First-principles data

formula & space group & system & functional & remark & ¹⁷O A-tensor eigenvalue of smallest magnitude [MHz] & ¹⁷O principal hyperfine coupling constant (middle by magnitude) [MHz] & ¹⁷O principal hyperfine coupling constant (largest in magnitude) [MHz] & core-polarization contribution to the ¹⁷O isotropic hyperfine coupling constant [MHz] \\
\hline
monoclinic HfO2 & P21/c & Al on Hf's site next to Ta on Hf's site, charge +1, spin 1/2, about C1 symmetry, nucleus: O with 1 Al at 1.84 Å and 2 Hf at 2.04 to 2.14 Å, 2.64 Å from the atom with the most spin & HSE06 & a lower, rearranged state exists & -1.05 & -1.11 & -23.4 & 6.01 \\